Calculated properties

beta-Si3N4 in P63/m, Au on Si's site, charge +1, spin 1, about C1 symmetry, nucleus: Au with 4 N at 1.94 to 2.14 Å, part of the defect, 1.94 Å from the atom with the most spin | HSE06 hybrid DFT (remark: transition-metal guests' couplings missed their lab check; the orbital term is left out, and may be large) | principal ¹⁹⁷Au hyperfine value (smallest in size): -63.9 MHz | principal ¹⁹⁷Au hyperfine value (middle in size): -87.5 MHz | principal ¹⁹⁷Au hyperfine value (largest in size): -95.8 MHz | core-polarization part of the isotropic ¹⁹⁷Au hyperfine coupling: -26.1 MHz
diamond cubic Si in Fd-3m, interstitial Au, charge 0, spin 1/2, about Td symmetry, nucleus: Au with 10 Si at 2.49 to 2.79 Å, part of the defect and with the most spin | HSE06 hybrid DFT (remark: transition-metal guests' couplings missed their lab check; this charge is never the stable one; probably depends on the cell's size) | principal ¹⁹⁷Au hyperfine value (smallest in size): 810 MHz | principal ¹⁹⁷Au hyperfine value (middle in size): 810 MHz | principal ¹⁹⁷Au hyperfine value (largest in size): 810 MHz | core-polarization part of the isotropic ¹⁹⁷Au hyperfine coupling: 4.16 MHz
monoclinic HfO₂, gold in an interstitial position, charge +2, spin 1/2, about Ci symmetry, nucleus: Au with 4 O at 2.09 to 2.10 Å and 2 Hf at 2.61 Å, part of the defect and with the most spin | HSE06 hybrid DFT (remark: transition-metal guests' couplings missed their lab check; this charge is never the stable one; the orbital term is left out, and may be large) | principal ¹⁹⁷Au hyperfine value (smallest in size): -216 MHz | principal ¹⁹⁷Au hyperfine value (middle in size): -218 MHz | principal ¹⁹⁷Au hyperfine value (largest in size): -283 MHz | core-polarization part of the isotropic ¹⁹⁷Au hyperfine coupling: -87.8 MHz